Computed values

HSE run on C in Fd-3m, S on C's site next to interstitial C, charge +1, spin 1/2, about C1 symmetry, nucleus: C with 3 C at 1.33 to 1.44 Å, part of the defect and with the most spin finished: isotropic ¹³C hyperfine coupling constant = 89.6 MHz, axial component b of the carbon-13 hyperfine tensor (A∥ = a + 2b) = 78.9 MHz, ∫(ρ↑ − ρ↓) dV over the atom's Voronoi cell = 0.657 electrons, Ns↑ − Ns↓ in the atom's PAW sphere = 0.027 electrons, site-projected net spin of p character (PAW sphere) = 0.426 electrons
PBEsol on HSE06 geometries run on 4H-SiC, vanadium-for-Si substitution adjacent to a Mg-for-Si substitution, 4H polytype, charge 0, spin 1/2, on the hexagonal site of Si and the quasi-cubic site of Si, about C1 symmetry, nucleus: C with 3 Si at 1.82 to 1.83 Å and 1 Mg at 2.08 Å, 3.43 Å from the atom with the most spin finished: isotropic ¹³C hyperfine coupling constant = 11.5 MHz, axial component b of the carbon-13 hyperfine tensor (A∥ = a + 2b) = 16.3 MHz, ∫(ρ↑ − ρ↓) dV over the atom's Voronoi cell = 0.166 electrons